First-principles data

Formula  Space group  Case  Method  Remark  Result  measured
AlBInN3  No. 4  -  GGA-PBEsol  -  hole mass (harmonic mean over directions) 0.945 m_e  -
ClCsI2Pb  No. 47  4 GPa  WC  -  hole mass (harmonic mean over directions) 0.297 m_e  -
GaInSSe  -  two-dimensional crystal, uniaxially strained by +2% along a shortest lattice vector  GGA-PBE  -  hole mass (harmonic mean over directions) 0.305 m_e; energy relative to the unstrained cell 1.951 meV/atom; uniaxial stress, positive in tension 1.062 N/m  -
Pb2SSe  No. 129  ε_biax = +1.5% in the (001) plane, all other strains zero  r²SCAN  -  hole mass (harmonic mean over directions) 0.162 m_e; energy relative to the unstrained cell 5.458 meV/atom; mean in-plane stress, positive in tension 2.035 GPa  -
SSeZn2  No. 156  -  GGA-PBEsol  -  hole mass (harmonic mean over directions) 0.337 m_e  -
cubic zinc sulfide  -  ε_[001] = +0.8%, uniaxial  SCAN  -  hole mass (harmonic mean over directions) 0.392 m_e  unstrained ZnS (zincblende, F-43m): hole mass = 0.59 m_e (300 K)
Al4CdO8Zn  No. 216  under uniaxial strain of +4.5% in the [110] direction, other dimensions fixed  DFT-LDA  doubtful  hole mass (harmonic mean over directions) 0.805 m_e  -
AsSSe2Tl3  No. 8  +0.75% equibiaxial strain in (001)  GGA-PBEsol  -  hole mass (harmonic mean over directions) 0.287 m_e; energy relative to the unstrained cell 0.238 meV/atom; mean in-plane stress, positive in tension 0.201 GPa  -
Cd3MgS2Se2  No. 35  -  r²SCAN+D3(BJ)  -  hole mass (harmonic mean over directions) 0.427 m_e  -
S6Ti2Zr  -  two-dimensional crystal  GGA-PBEsol  doubtful: the gap is so narrow that the bands may be inverted  hole mass (harmonic mean over directions) 0.156 m_e  -
MgO2Zn  No. 12  -1.5% equibiaxial strain in (001)  GGA-PBEsol  -  hole mass (harmonic mean over directions) 1.014 m_e; energy relative to the unstrained cell 4.330 meV/atom; mean in-plane stress, positive in tension -4.973 GPa  -
CdMnTe2  Cm  +0.75% shear strain between [100] and [010]  GGA-PBEsol  doubtful: the k-points may have missed a band edge, or a crossing of bands  hole mass (harmonic mean over directions) 0.396 m_e  -
BiLi2NbO6  No. 148  -  DFT-LDA  -  hole mass (harmonic mean over directions) 2.022 m_e  -
rock-salt LiBr  Fm-3m  at 0.5 GPa  GGA-PBE  -  hole mass (harmonic mean over directions) 1.080 m_e  -
HfO8Zr3  No. 115  -0.8% equibiaxial strain in (001)  GGA-PBEsol  doubtful  hole mass (harmonic mean over directions) 1.211 m_e  -
SeTeW  No. 186  ε_[11-20] = +1%, uniaxial  TASK  -  hole mass (harmonic mean over directions) 0.799 m_e  -
Ge3O8Si  No. 5  -1% equibiaxial strain in (001)  DFT-LDA  -  hole mass (harmonic mean over directions) 2.361 m_e; energy relative to the unstrained cell 0.653 meV/atom; mean in-plane stress, positive in tension -0.423 GPa  -
cesium silver bismuth chloride double perovskite  -  -2.4% equibiaxial strain in (111)  r²SCAN  -  hole mass (harmonic mean over directions) 0.422 m_e; energy relative to the unstrained cell 4.855 meV/atom; mean in-plane stress, positive in tension -0.976 GPa  -
cubic perovskite PbSnO3  Pm-3m  -  vdW-DF-C09  doubtful  hole mass (harmonic mean over directions) 1.553 m_e  -
N8SiTi5  No. 216  -2% equibiaxial strain in (001)  GGA-PBEsol  doubtful: the gap is so narrow that the bands may be inverted  hole mass (harmonic mean over directions) 0.540 m_e  -
NaLiY2S4  P-1  P-1 order  GGA-PBEsol  doubtful: it relaxed to a cell whose proportions differ from the given one's by over 8%  hole mass (harmonic mean over directions) 0.582 m_e; energy relative to the C2/m order 21.99 meV/atom  -
AlBGaN3  No. 8  -  r²SCAN+D3(BJ)  -  hole mass (harmonic mean over directions) 0.852 m_e  -
B2GaN2P  No. 8  -  DFT-LDA  -  hole mass (harmonic mean over directions) 1.373 m_e  -
AsFSn2  No. 31  -  DFT-LDA  doubtful: the gap is so narrow that the bands may be inverted  hole mass (harmonic mean over directions) 0.503 m_e  -
Al2LaLuO6  No. 155  -  r²SCAN  doubtful  hole mass (harmonic mean over directions) 0.967 m_e  -
MgGeN2  R-3m  -  GLLB-SC  -  hole mass (harmonic mean over directions) 0.759 m_e  -
CdHgZn2S4  P3m1  +2% biaxial strain in the (0001) plane  r²SCAN  -  hole mass (harmonic mean over directions) 0.482 m_e; energy relative to the unstrained cell 5.729 meV/atom; mean in-plane stress, positive in tension 2.087 GPa  -
luzonite Ga3AlAs4  P-43m  -  RPBE+D4  -  hole mass (harmonic mean over directions) 0.149 m_e  -
ZrTiO4 (zirconium titanate)  No. 65  ε_biax = +2% in the (001) plane, all other strains zero  r²SCAN  -  hole mass (harmonic mean over directions) 2.389 m_e  -
high-temperature clinoenstatite (magnesium metasilicate)  No. 15  -  r²SCAN  doubtful  hole mass (harmonic mean over directions) 2.857 m_e  -
Al8AsP7  No. 160  -  DFT-LDA  -  hole mass (harmonic mean over directions) 0.450 m_e  -
antifluorite Rb2Se  Fm-3m  -  GGA-PBEsol  doubtful  hole mass (harmonic mean over directions) 2.342 m_e  -